Simulation summary

DFT-PBEsol predicts that a neutral Si vacancy in NbSi [P213] (32-atom cell, Si-rich) has a formation energy of 3.21 eV.